Calculations on a (001) slab of tetragonal Ca1 Cs2 F4 (I4/mmm) (7.4 Å thick film) with HSE06 yield a mean distance to the closest neighbouring atom of 2.517 angstrom, a height difference between the highest and lowest nuclei in the film of 4.489 angstrom and a shortest interatomic distance of 2.241 angstrom.
With HSE12, we obtain for a (10-10) slab of trigonal Ag1 Bi2 Pt1 (P-3m1) (7.7 Å thick film) a calculated electronic band gap of 0.00 eV.